First-principles data

When a surface Ir atom (bonded to O and 9 Ir, and to Ge of the adsorbate; 1.1 Å below the adsorbate-free surface's top heavy atom; one of 2 alike) beside reacted GeH4 (split into GeH2 (on Ir) and 2 × H (on Ir)) on Ir(111) with a quarter monolayer of O adsorbed at fcc hollows in a (2×2) pattern (coverage 0.98 per nm²) is calculated with PBEsol ΔSCF on r²SCAN+rVV10 geometries (remark: its lab check passed, but had no case like this; other products may be lower), the core-level Ir 4f7/2 binding energy (from the Fermi level, calibrated to one measured line) is 60.79 eV and the core-level Ir 4f7/2 binding-energy shift (relative to the substrate's own line) is -0.02 eV.